Simulation summary

- GdRhIn2 (Cmcm), (001) surface, ending in In over GdRh: r2SCAN shift of the outer In atoms toward the vacuum, relative to the slab midplane -0.05 Å
- InGeS₃ (No. 12), (100) face, S termination above S and InGe: r2SCAN+rVV10 shift of the outer S atoms toward the vacuum, relative to the slab midplane 0.07 Å
- BaMn₃(P₂O₇)₂ (No. 14), (010) face, O (out of MnO₃) termination above PO, O, MnO₂ (out of MnO₃) and O: r2SCAN+U shift of the outer O atoms toward the vacuum, relative to the slab midplane 0.16 Å
- Sm(IO3)3·2H2O (P-1), (100) surface, ending in half a plane of O over half a plane of O and O: r2SCAN+rVV10 shift of the outer O atoms toward the vacuum, relative to the slab midplane 0.16 Å
- farringtonite-type Co3(PO4)2 (P21/c), (011) surface, ending in O (out of PO) over Co, O, P (out of PO) and O: r2SCAN+U shift of the outer O atoms toward the vacuum, relative to the slab midplane -0.15 Å
- Co₃Ga₂Ge₂ (No. 71), (101) face, Ge termination above Co: r2SCAN shift of the outer Ge atoms toward the vacuum, relative to the slab midplane -0.01 Å
- NiSb₂ (No. 58), (100) face, a half layer of Ni termination above Sb: r2SCAN shift of the outer Ni atoms toward the vacuum, relative to the slab midplane -0.64 Å
- Nb2O3F3 (R-3m), (01-12) surface, ending in half a plane of OF over Nb: r2SCAN shift of the outer F atoms toward the vacuum, relative to the slab midplane -0.21 Å, shift of the outer O atoms toward the vacuum, relative to the slab midplane -0.04 Å
- SrLaPS (No. 160), (112̄0) face, SrLaPS termination above SrLaPS: r2SCAN+rVV10 shift of the outer P atoms toward the vacuum, relative to the slab midplane 0.01 Å, shift of the outer La atoms toward the vacuum, relative to the slab midplane -0.18 Å, shift of the outer S atoms toward the vacuum, relative to the slab midplane -0.15 Å, shift of the outer Sr atoms toward the vacuum, relative to the slab midplane -0.11 Å
- RbGaCr2O8 (C2/m), (100) surface, ending in O over O: r2SCAN shift of the outer O atoms toward the vacuum, relative to the slab midplane 0.18 Å
- Ta₃Zn₂N (No. 213), (100) face, a half layer of TaN termination above Zn: r2SCAN shift of the outer N atoms toward the vacuum, relative to the slab midplane -0.33 Å, shift of the outer Ta atoms toward the vacuum, relative to the slab midplane -0.27 Å
- Cu2ZnO4 (Fd-3m), (100) surface, ending in half a plane of Zn over 2 O: r2SCAN shift of the outer Zn atoms toward the vacuum, relative to the slab midplane -0.80 Å